DFT results

Q: What does PBEsol give for hcp cobalt (#194) (+2% biaxial strain in the (0001) plane) (remark: doubtful)?
A: The mean Fermi velocity is 3.415 10⁵ m/s and the energy relative to the unstrained cell is 12.08 meV/atom.

Q: What does rev-vdW-DF2 give for GeVCSn (R3m)?
A: The mean Fermi velocity is 5.042 10⁵ m/s.

Task: estimate the revPBE result for δ-TaN (Fm-3m).
Answer: mean Fermi velocity 10.01 10⁵ m/s

Task: estimate the PBE result for AgTl intermetallic (#123) (on the lattice of AgCd) (remark: doubtful).
Answer: mean Fermi velocity 12.56 10⁵ m/s

Q: What does LDA give for magnesium plumbide (Mg$_{2}$Pb) (#164) (remark: doubtful)?
A: The mean Fermi velocity is 10.42 10⁵ m/s.

Q: What does PBE give for cadmium manganese oxide (CdMnO$_{2}$) (#166) (at 15 GPa)?
A: The mean Fermi velocity is 2.459 10⁵ m/s and the largest spin moment on one atom is 4.275 μB.

Q: What does rev-vdW-DF2 give for hexagonal close-packed silver (remark: doubtful)?
A: The mean Fermi velocity is 13.28 10⁵ m/s.

Q: What does PBEsol give for zinc-blende manganese mononitride?
A: The mean Fermi velocity is 1.427 10⁵ m/s.

Q: What does WC give for TiNb (Pmmn) (remark: doubtful)?
A: The mean Fermi velocity is 2.925 10⁵ m/s.

Task: estimate the PBEsol result for calcium disilicide (CaSi$_{2}$) (#164) (on the lattice of BaSi2) (remark: doubtful).
Answer: mean Fermi velocity 6.000 10⁵ m/s

Q: What does PBE give for europium manganese oxide (EuMnO$_{2}$) (#166) (-1% biaxial strain in the (0001) plane) (remark: not the ground state)?
A: The mean Fermi velocity is 1.421 10⁵ m/s, the largest spin moment on one atom is 6.471 μB, the energy relative to the unstrained cell is 1.732 meV/atom and the mean in-plane stress, positive in tension is -1.980 GPa.

Q: What does PBE+D3(BJ) give for titanium disulfide (TiS$_{2}$) (#164) (+1.5% biaxial strain in the (0001) plane)?
A: The mean Fermi velocity is 2.991 10⁵ m/s, the energy relative to the unstrained cell is 3.468 meV/atom and the mean in-plane stress, positive in tension is 2.489 GPa.

Q: What does LDA give for tungsten molybdenum nitride (WMoN$_{2}$) (#25) (+1% uniaxial strain along [100])?
A: The mean Fermi velocity is 5.195 10⁵ m/s.

Task: estimate the PBE result for B2 WMo (#221) (remark: doubtful).
Answer: mean Fermi velocity 5.726 10⁵ m/s

Task: estimate the r²SCAN result for HfMoN2 (P-6m2) (remark: doubtful).
Answer: mean Fermi velocity 2.721 10⁵ m/s

Q: What does revTPSS give for NbMo (Pm-3m) (remark: doubtful)?
A: The mean Fermi velocity is 8.435 10⁵ m/s.